Computed values

Within DFT-PBEsol, N incorporated on the O sublattice (site 2 of 2) in Sc2ZnSnO6 (space group R3) (dopant: N, 8.33%) is found to have a net spin magnetization integrated over the cell of 1 μ_B.
Within PW91, Mo3ReS4Se4 (space group Pm) (remark: doubtful: it includes the strain energy of another functional's geometry) is found to have an E_f of -0.63 eV atom⁻¹.
Within DFT-PBEsol, Mn incorporated on the Ti sublattice in Hf2TiC3 (space group P-3m1) (substitution level 1/4) is found to have a unit-cell parameter a of 3.187 Å, a lattice constant c of 7.733 Å, a mean distance between the dopant and its 6 nearest neighbours of 2.172 Å and a volume change per atom of -1.098 %.
Na3LiF4 (space group Pm-3m) was studied in r2SCAN+D4 (remark: doubtful: the cell and its end members may not have kept one structure), where its energy relative to the composition-weighted average of LiF and NaF in their Fm-3m forms equals 52.70 meV per atom.
Within DFT-PBEsol, Na3I2Cl (space group C2/c) is found to have an E_f of -1.53 eV atom⁻¹.
Within DFT-PBEsol, a neutral Y interstitial in YNbO4 (space group P2/c) (24-atom cell) is found to have a net spin magnetization integrated over the cell of 1 μ_B and a highest spin moment of any atom of 0.181 μ_B.
Within optB88-vdW, S incorporated on the C sublattice (site 4 of 4) in TaMo2C3 (space group P-6m2) (dopant: S, 16.7%) is found to have a DOS near EF (about ±0.4 eV) of 0.209 states/eV per atom.
beta-InGaO3 (001) (5.9 Å thin film) was studied in DFT-PBE, where its E_vac − E_VBM equals 6.69 eV.
Within DFT-PBE, a neutral Al-on-P antisite defect in Al4PAs3 (space group Pmm2) (-2.4% biaxial (001) strain, 32-atom supercell, elemental reference states) (remark: doubtful: it includes the strain energy of another functional's geometry) is found to have a ΔEf of 4.38 eV.
PtPdSi2 (space group Pmc2_1) was studied in rev-vdW-DF2, where its DOS near EF (about ±0.4 eV) equals 0.246 states/eV per atom.
Within DFT-r2SCAN, the (11-20) surface of InGa3As2Sb2 (space group P3m1) (4.3 Å film) is found to have an EA of 3.76 eV.
Ni2PAs (11-20) (space group P-6m2) (7.0 Å thin film) was studied in rVV10 (remark: doubtful: it includes the strain energy of another functional's geometry), where its specific surface energy equals 1.05 J m⁻².
TaMoN2 (11-20) (space group P6_3/mmc) (4.4 Å thin film) was studied in DFT-PBE, where its specific surface energy equals 2.66 J m⁻².
A neutral N interstitial in wurtzite GaN (space group P63mc) (36-atom cell, N-rich) was studied in DFT (LDA) (remark: doubtful: it includes the strain energy of another functional's geometry), where its ΔEf equals 3.92 eV.
Within HSE06+D3(BJ), a sheet of 6H-CdI2 (space group P-3m1) (3-layer) is found to have an EA of 3.74 eV.
Within DFT-PBEsol, Sb incorporated on the Zr sublattice in tetragonal ZrO2 (substitution level 1/8) is found to have a net spin magnetization integrated over the cell of 1 μ_B and a highest spin moment of any atom of 0.231 μ_B.